First-principles data

Formula	Symmetry	System	Functional	Volume [Å³ per atom]
tetragonal Sr2CaHf3O9	P4/mmm	under 4.5 GPa pressure	GGA-PBEsol	13.3
tetragonal V8CN	P4/mmm	under 6 GPa pressure	GGA-PBE	12.0